First-principles data

VCo2 (P-3m1) was studied in PBEsol, where its heat of formation equals 0.04 eV per atom. Pb2ZrVS6 (P-3m1) was studied in optB86b-vdW, where its magnetization M equals 0.05 μB/atom.